When the (110) zinc-blende MgSe surface (6.3-Å-thick slab) is calculated with rSCAN, the IP is 6.18 eV.

When the (010) ordered In0.5Al0.5P0.5As0.5 surface in Pm, No. 6 (14.3-Å-thick slab) is calculated with PBE, the EA is 4.20 eV.

When BaPbTiSnO6 in Pm is calculated with optB86b-vdW+U, the effective mass of electrons is 0.43 mₑ.

When Si4Ge3C in P-43m, No. 215 is calculated with PBEsol, the N(E) within ~0.4 eV of E_F is 0.102 states/eV per atom, the G_H is 65.25 GPa, the Hill-averaged Young's modulus is 160.7 GPa, the mixing energy relative to SiGe and SiC in the F-43m structure is 257.4 meV atom⁻¹, the ν_H is 0.232 and the empirical-model Hv is 9.853 GPa.